First-principles data

Task: estimate the DFT (r2SCAN) result for Al$_{2}$Ru in Fddd, no. 70 (-0.75% axial strain in the [010] direction).
Answer: energy relative to the unstrained structure 0.784 meV per atom and axial stress under uniaxial loading (tensile positive) -2.465 GPa

Task: estimate the PBEsol+DMFT result for V3S2 in I4/mmm (at 1.5 GPa).
Answer: maximum dynamically screened moment of a d shell in the paramagnetic state 0.185 Bohr magnetons, max. d-shell μ$_{inst}$ 1.842 Bohr magnetons and mass enhancement m*/m 1.264

Q: What does DFT (PBEsol) give for CsHS in I4/m, no. 87 (remark: without LO-TO splitting)?
A: The highest optical phonon frequency at Γ is 2322 1/cm.

Task: estimate the hybrid DFT (HSE06) result for Ag$_{3}$AsS$_{2}$Te$_{2}$ in C2, no. 5.
Answer: theoretical E$_{g}$^dir 1.009 eV

Task: estimate the hybrid DFT (HSE06) result for Pd$_{3}$PtW$_{2}$ in Pmm2, no. 25.
Answer: DOS near E$_{F}$ (about ±0.2 eV) 0.404 states/eV per atom

Q: What does DFT (r2SCAN) give for AuCs$_{5}$Cl$_{4}$ in I4/mmm, no. 139?
A: The electron effective mass is 0.47 mₑ.

Task: estimate the DFT (r2SCAN) result for InAgI$_{4}$ in I$\bar{4}$, no. 82.
Answer: heat of formation -0.70 eV per atom

Task: estimate the MACE-MPA-0 (machine-learned potential) result for NiSi$_{2}$P$_{3}$ in Imm2, no. 44.
Answer: lowest zone-center optical phonon frequency (negative if imaginary) 99.61 1/cm

Q: What does DFT (r2SCAN) give for In4GaP2Sb3 in R3m (remark: without LO-TO splitting)?
A: The highest optical phonon frequency at Γ is 312 1/cm.

Q: What does DFT (PBEsol) give for CrZr$_{7}$ in Cmmm, no. 65?
A: The theoretical E$_{gap}$ is 0.00 eV.

Task: estimate the evGW@r2SCAN result for Mg$_{4}$Hg$_{2}$SeTe$_{5}$ in P3m1, no. 156 (uniaxially strained by +1.6% along [11$\bar{2}$0], zero transverse strain).
Answer: theoretical E$_{gap}$ 0.81 eV

Q: What does rVV10 give for Hf2SSe2Te in P3m1 (+1.5% uniaxial strain along [11-20], other dimensions held)?
A: The DOS near E$_{F}$ (about ±0.2 eV) is 0.227 states/eV per atom, the energy relative to the unstrained structure is 1.614 meV per atom and the axial stress under uniaxial loading (tensile positive) is 1.392 GPa.

Q: What does DFT (r2SCAN) give for Zn$_{3}$Se$_{2}$Te in Imm2, no. 44 (under biaxial strain of -3% in the (001) plane)?
A: The lowest zone-center optical phonon frequency (negative if imaginary) is 56.91 1/cm, the mean electronic dielectric constant ε$_{∞}$ is 6.955 and the mean long-wavelength refractive index is 2.637.

Q: What does r2SCAN+D3(BJ) give for BaHfSb2O8 in C2/m?
A: The theoretical E$_{g}$^dir is 3.264 eV.

Q: What does hybrid DFT (HSE06) give for fluorite-type FeSi$_{2}$ (under biaxial strain of -0.5% in the (111) plane)?
A: The lowest zone-center optical phonon frequency (negative if imaginary) is 280.1 1/cm.

Q: What does DFT (r2SCAN) give for PdPtNi$_{2}$V$_{2}$ in Pmm2, no. 25 (-1.5% biaxial strain in (100), no Poisson relaxation)?
A: The lowest zone-center optical phonon frequency (negative if imaginary) is 80.75 1/cm.

Task: estimate the HSE06+D3(BJ) result for ordered TiS$_{0.5}$Se$_{1.5}$ in Pm, no. 6 (-3% axial strain in the [100] direction).
Answer: theoretical E$_{gap}$ 0.00 eV

Q: What does DFT (r2SCAN) give for As2OSeS in P1 (-2.4% biaxial strain in the (010) plane)?
A: The theoretical E$_{gap}$ is 0.94 eV.

Task: estimate the Stillinger-Weber (force field) result for CdZn3SeTe3 in R3m.
Answer: V/N 28.2 Å^3/atom

Q: What does DFT (r2SCAN) give for ordered In$_{0.6}$Ga$_{0.2}$Al$_{0.2}$As in Cm, no. 8?
A: The compression modulus is 64 GPa.

Task: estimate the DFT (r2SCAN) result for B20 CrGe in P2$_{1}$3, no. 198 (remark: doubtful; without LO-TO splitting).
Answer: highest optical phonon frequency at Γ 306 1/cm

Q: What does DFT (PBEsol) give for AgMgCo$_{2}$Hf$_{8}$ in I4/mmm, no. 139?
A: The DOS near E$_{F}$ (about ±0.4 eV) is 0.711 states/eV per atom, the near-E$_{F}$ spin polarization is -5.75 %, the arithmetic mean of the Voigt and Reuss shear moduli is 54.31 GPa, the Young's modulus (Voigt–Reuss–Hill average) is 141.1 GPa, the maximum phonon frequency at Γ (simulation cell) is 282.6 1/cm and the energy relative to the composition-weighted average of Hf$_{4}$CoAg and Hf$_{4}$CoMg in their P4/mmm forms is 2.303 meV per atom.

Task: estimate the DFT (PBEsol) result for InGa2AlAs4 in C2/m.
Answer: lowest zone-center optical phonon frequency (negative if imaginary) 57.17 1/cm

Q: What does hybrid DFT (HSE06) give for ordered In$_{0.75}$Al$_{0.25}$Sb$_{0.5}$As$_{0.5}$ in Pmm2, no. 25?
A: The maximum phonon frequency at Γ (simulation cell) is 325.6 1/cm and the energy relative to the composition-weighted average of In$_{3}$AlAs$_{4}$ and In$_{3}$AlSb$_{4}$ in their Pmm2 forms is 25.33 meV per atom.